Calculated properties

[HSE06] RuSi2Sr, (010)-oriented film, about 8 Å thick, orientation given in the ordered crystal's axes, with iron in place of the outermost ruthenium: density of states N(E) averaged over approximately E_F ± 0.2 eV = 0.255 states/eV per atom, spin polarization near E_F = 14.19 %, largest local magnetic moment (spin contribution) = 2.707 μ_B
[r2SCAN] InN3Sc2 in No. 15, neutral Sc vacancy (V_Sc) (site 1 of 2), relative to the pure elements, supercell of 36 atoms: defect formation enthalpy ΔH_f = 9.88 eV
[PBEsol] La4PdZn in No. 124: average volume per atom = 27.5 Å3/atom
[MS0] Mg3SnSe4 in I-42m, (100) surface, 12.3 Å film: electron affinity χ = 5.21 eV
[HSE06+D3] Se2Te in No. 5, 2D sheet, 1L: ionization energy = 5.99 eV
[PBEsol] Mo5Ag2 in I4/mmm: density of states N(E) averaged over approximately E_F ± 0.4 eV = 0.801 states/eV per atom
[MS-B86bl] S3SrY2 in No. 164, (11-20) surface, film thickness 7.9 Å: electron work function = 2.04 eV
[r2SCAN+rVV10] Cl4GeMn in No. 12: calculated E_g = 3.12 eV
[TM] NbPtSi in No. 62, Ag-on-Pt substitution (Ag_Pt), 1 of 8 replaced: density of states N(E) averaged over approximately E_F ± 0.4 eV = 0.534 states/eV per atom
[HSE06] Al2B5N7 in No. 5, Pb-on-Al substitution (Pb_Al), 1 of 6 replaced: substitution energy = 10.67 eV
[HSE06] Ga3Ti5 in No. 140: density of states N(E) averaged over approximately E_F ± 0.4 eV = 0.419 states/eV per atom, spin polarization near E_F = 12.33 %, largest local magnetic moment (spin contribution) = 0.752 μ_B
[PBEsol+U+D3] Ca2Ga2O5 in No. 46, Cu-on-Ca substitution (Cu_Ca), 1 of 8 replaced: total magnetic moment per cell = 1 μ_B, largest local magnetic moment (spin contribution) = 0.645 μ_B
[PBEsol] AlGa7Ge4O20 in No. 3: formation energy per atom = -1.97 eV/atom
[PET-OMat-S (machine-learned potential)] Ca2N2Sr in No. 164: compression modulus = 62 GPa
[GAM] Au3InSn in No. 59, (001) surface, film thickness 9.8 Å: calculated E_g = 0.00 eV
[MS1] rhombohedral Ni3Se2 in R32, (10-10) surface, 8.6 Å film (remark: doubtful: it includes the strain energy of another functional's geometry): γ_surf = 0.91 J/m^2